DFT results

Crystal & Space group & Functional & Result & experiment \\
\hline
tetragonal calcium ruthenium arsenide CaRu$_{2}$As$_{2}$ & I4/mmm & r²SCAN & electrical resistivity along the a axis at 300 K 28 uOhm cm; c-axis resistivity at 300 K 16 uOhm cm & - \\
PdPt2Zn3 & P4/mmm & PBEsol with spin–orbit coupling & electrical resistivity along the a axis at 300 K 4.4 uOhm cm; c-axis resistivity at 300 K 3.1 uOhm cm & - \\
tetragonal scandium boride ScB$_{4}$ & P4/mbm & r²SCAN & electrical resistivity along the a axis at 300 K 46 uOhm cm; c-axis resistivity at 300 K 23 uOhm cm & - \\
orthorhombic intermetallic CaRhIn$_{4}$ & Pmma & r²SCAN & electrical resistivity along the a axis at 300 K 27 uOhm cm; ρ$_{b}$(300 K) 12 uOhm cm; c-axis resistivity at 300 K 21 uOhm cm & - \\
hexagonal intermetallic DyCd$_{2}$ & P6/mmm & r²SCAN & electrical resistivity along the a axis at 300 K 31 uOhm cm; c-axis resistivity at 300 K 26 uOhm cm & - \\
hexagonal intermetallic Cu$_{3}$Al & P6$_{3}$/mmc & r²SCAN & electrical resistivity along the a axis at 300 K 5.0 uOhm cm; c-axis resistivity at 300 K 3.4 uOhm cm & - \\
β-WB & Cmcm & r²SCAN & electrical resistivity along the a axis at 300 K 16 uOhm cm; ρ$_{b}$(300 K) 12 uOhm cm; c-axis resistivity at 300 K 11 uOhm cm & resistivity 86 μΩ cm (β) \\
orthorhombic intermetallic CaMg$_{2}$Rh & Pnma & r²SCAN & electrical resistivity along the a axis at 300 K 23 uOhm cm; ρ$_{b}$(300 K) 15 uOhm cm; c-axis resistivity at 300 K 23 uOhm cm & - \\
tetragonal titanium tantalum carbide TiTaC$_{2}$ & P4/mmm & PBEsol with spin–orbit coupling & electrical resistivity along the a axis at 300 K 14 uOhm cm; c-axis resistivity at 300 K 13 uOhm cm & - \\
orthorhombic intermetallic Y$_{2}$Ni$_{2}$Ga & Immm & r²SCAN & electrical resistivity along the a axis at 300 K 18 uOhm cm; ρ$_{b}$(300 K) 65 uOhm cm; c-axis resistivity at 300 K 35 uOhm cm & - \\
tetragonal intermetallic EuGa$_{2}$Al$_{2}$ & I4/mmm & PBEsol & electrical resistivity along the a axis at 300 K 18 uOhm cm; c-axis resistivity at 300 K 27 uOhm cm & - \\
orthorhombic copper sulfide CuS$_{2}$ & Pnnm & r²SCAN & electrical resistivity along the a axis at 300 K 17 uOhm cm; ρ$_{b}$(300 K) 25 uOhm cm; c-axis resistivity at 300 K 24 uOhm cm & - \\